First-principles data

Task: estimate the hybrid DFT (HSE06) result for Ca$_2$PtO$_4$ [Cmmm].
Answer: electron band mass 1.14 m₀

Q: What does WC give for InGeO$_3$ [P$\bar{3}$1m]?
A: The electron band mass is 0.23 m₀.

Q: What does DFT-PBEsol give for Ag$_2$AlBO$_4$ [I$\bar{4}$]?
A: The electron band mass is 0.37 m₀.

Task: estimate the vdW-DF3-opt1 result for KRbNa$_2$ZrS$_3$Se [Cm].
Answer: electron band mass 0.60 m₀

Task: estimate the DFT-PBEsol result for Al$_2$SiSe [I$\bar{4}$2d].
Answer: electron band mass 0.35 m₀

Task: estimate the DFT-PBEsol result for Pb$_6$SSe$_4$Te [P3m1] (remark: doubtful: the gap is so narrow that the bands may be inverted).
Answer: electron band mass 0.11 m₀

Q: What does hybrid DFT (HSE06) give for Mg$_2$HgZn$_3$O$_6$ [P3m1]?
A: The electron band mass is 0.35 m₀.

Task: estimate the MVS result for Cu$_2$Ga$_4$As$_2$SeS$_3$ [C2].
Answer: electron band mass 0.19 m₀

Q: What does DFT (LDA) give for RbKH$_2$Cl$_4$ [I422]?
A: The electron band mass is 0.41 m₀.

Task: estimate the r²SCAN+D4 result for BaMgTeSe [Pm] (remark: doubtful).
Answer: electron band mass 0.57 m₀

Q: What does r²SCAN+D4 give for SrZn$_2$O$_3$ [Immm]?
A: The electron band mass is 0.30 m₀.

Task: estimate the DFT-PBEsol result for MgLu$_2$HfO$_6$ [R$\bar{3}$].
Answer: electron band mass 0.44 m₀